Formula, Symmetry, lab value, Method, Result
LiGaGe, P63mc, -, r2SCAN meta-GGA, gallium 4s density of states at the Fermi energy per eV per gallium atom 0.005; gallium 4p density of states at the Fermi energy per eV per gallium atom 0.006; germanium 4s density of states at the Fermi energy per eV per germanium atom 0.003; germanium 4p density of states at the Fermi energy per eV per germanium atom 0.013
Mg14CoNi, #38, -, r2SCAN meta-GGA, modulus of the nickel nuclear quadrupole coupling e²Qq/h 2.87 MHz; highest NQR transition frequency for Ni 1.45 MHz
Sr3Ga2Ge2, #12, -, r2SCAN meta-GGA, free-carrier plasma energy without interband screening 2.80 eV; lowest of the three principal unscreened plasma energies 1.86 eV; lowest bulk plasmon energy 12.04 eV; α_s (opaque sample) 57 %; daylight transmittance of a 10 nm film 34 %; spectral extent of optical hyperbolicity 0.08 eV
Cd5(PO4)3Cl, P63/m, -, r2SCAN meta-GGA, elastic stiffness constant C11 135 GPa; elastic stiffness constant C12 57.6 GPa; elastic stiffness constant C13 88.0 GPa; elastic stiffness constant C33 210 GPa; elastic stiffness constant C44 29.0 GPa
Bi2S3, #166, "Bi2S3 (orthorhombic, Pnma): electronic permittivity 10.9", r2SCAN shifted to the HSE06 gap + spin-orbit coupling, zero-frequency electronic refractive index 3.86; electronic dielectric constant 14.9; real part of the complex refractive index at 589 nm 4.85; Δn(λ → ∞) 0.338; Δn(589 nm) 0.786; direct absorption onset at α = 1 μm⁻¹ 0.81 eV
Rb2Hg7, #164, -, r2SCAN meta-GGA, position of the reflectivity dip 650 nm; reflectivity at the bottom of the spectral dip 26 %
HfCoGa2, #107, -, r2SCAN meta-GGA, formation energy per atom -0.5 eV per atom
Hg2TeS, #160, -, r2SCAN+rVV10, "plasma frequency 0.38 eV; rms Fermi velocity ⟨v_F²⟩^(1/2) 1.97 ×10⁵ m/s; λ × ρ_0 778 ×10⁻¹⁶ Ω m²; minimum plasma frequency 0.28 eV; ω_p,max 0.42 eV; resistivity × MFP along the best axis 617 ×10⁻¹⁶ Ω m²"
AuBO3, #14, -, r2SCAN+rVV10 shifted to the HSE06 gap, zero-frequency electronic refractive index 2.19; electronic dielectric constant 4.78; real part of the complex refractive index at 589 nm 2.32; Δn(λ → ∞) 0.560; Δn(589 nm) 0.701; Abbe number 8.9
γ-Ca2SiO4, -, -, r2SCAN meta-GGA, elastic stiffness constant C11 130 GPa; elastic stiffness constant C12 68.6 GPa; elastic stiffness constant C13 68.2 GPa; elastic stiffness constant C22 162 GPa; elastic stiffness constant C23 71.5 GPa; elastic stiffness constant C33 192 GPa
CuMoO3F2, #11, -, HSE06 hybrid DFT, size of the largest magnetic moment inside any copper atomic sphere 0.80 Bohr magnetons
Rb2Pu2TiS6, C2/m, -, r2SCAN+rVV10, magnitude of the Pu spin magnetic moment with spin-orbit coupling 4.44 Bohr magnetons; magnitude of the Ti spin magnetic moment with spin-orbit coupling 0.27 Bohr magnetons; total spin magnetization with SOC 9.69 μB per formula unit
SrIrPdGe2, #119, -, r2SCAN meta-GGA, L* value 71; redness (a*) 7; yellowness (b*) 4; C* (CIELAB color) 8
Rb2PBr5, #107, -, r2SCAN+rVV10, average Bader volume of Rb 28.4 Å3; average Bader volume of P 17.1 Å3; average Bader volume of Br 37.3 Å3
NASICON-type BaTi4(PO4)6, -, -, HSE06 hybrid DFT, computed minimum direct energy gap 4.68 eV; computed band gap including spin-orbit coupling 4.65 eV
Ti2Ir2Au, #127, -, r2SCAN meta-GGA, Ti 3d PDOS per atom integrated over occupied states 2.8; DOS-weighted average of E − E_F over occupied Ti 3d states -2.55 eV; Ir 5d PDOS per atom integrated over occupied states 8.0; DOS-weighted average of E − E_F over occupied Ir 5d states -3.21 eV; Au 5d PDOS per atom integrated over occupied states 9.6; DOS-weighted average of E − E_F over occupied Au 5d states -4.66 eV